DFT results

crystal; symmetry; system; theory; remark; E_surf [J/m²]
Pr4SnTe3; I4/mmm; (105) surface; DFT (r2SCAN); -; 0.68
Ag2SiS3(100) surface; P21/c; -; DFT (r2SCAN); perhaps lowered by a distortion; 0.30
NaLaTa2O7(001) surface; I-4m2; -; DFT (r2SCAN); may be polar; 1.53
LiLaTe2(10-14) surface; R-3m; -; DFT (r2SCAN); -; 0.32
ordered WSe0.5S1.5(01-13) surface; P3m1; -; r2SCAN+rVV10; may be polar; 1.28
Gd2ZrO5(100) surface; Cmcm; -; DFT (r2SCAN); -; 0.87
Ta8Os(0001) surface; R-3; -; r2SCAN+rVV10; -; 3.23
Sm2AlS(101) surface; Cmcm; -; DFT (r2SCAN); -; 0.87
Sc2Cd3In3; Pmmm; (100) surface; DFT (r2SCAN); -; 1.06
perovskite GdScO3(001) surface; -; -; DFT (r2SCAN); -; 1.46
Ti6CN2(101) surface; P42/mnm; -; DFT (r2SCAN); -; 2.73
Pr4SnBi2(213) surface; I-42d; -; r2SCAN+rVV10; -; 1.04
La3MgBi5; P63/mcm; (10-10) surface; r2SCAN+rVV10; -; 0.64
KCdAuSe2(221) surface; Cmme; -; r2SCAN+rVV10; -; 0.42
Nb2VC2(01-18) surface; R-3m; -; DFT (r2SCAN); -; 2.30
ZrTi2Ni; Cmcm; (132) surface, no spin; DFT (r2SCAN); -; 2.20
Sr3Al2As4(100) surface; C2/c; -; r2SCAN+rVV10; -; 0.75
delta1-LiZnPO4(011) surface; -; -; DFT (r2SCAN); may be polar; 0.82
stannite CuZn2InS4(102) surface; -; -; DFT (r2SCAN); -; 0.56
Cu2HgGeTe2Se2(111) surface; C2; -; DFT (r2SCAN); -; 0.37
rhombohedral BiFeO3; R3c; (11-20) surface; r2SCAN+U; -; 1.14
Nb4GaC2; Cmcm; (001) surface; DFT (r2SCAN); -; 2.37
ordered Mg0.2Cd0.8S(132) surface; I-4; -; DFT (r2SCAN); -; 0.51
ZnPt3O6(111) surface; Cmmm; -; DFT (r2SCAN); may be polar; 1.86